[r2SCAN+U+rVV10] rubidium manganese chloride (Rb3MnCl6) (P21/c): atomic volume = 30.3 Å3/atom
[r²SCAN] Ca-Zn compound CaZn5 (Pnma): formation energy per atom = -0.25 eV/atom [observed: CaZn5 (ξ, P6/mmm): formation enthalpy = -138.1 kJ/mol]
[r2SCAN+rVV10] BaAlSbS4 (P21/m): n(S 3p) per atom summed over filled states = 4.9, band center ε_3p − E_VBM of occupied S states = -1.97 eV
[r²SCAN] ullmannite-type IrSbSe (P213): electron effective mass m* = 1.10 mₑ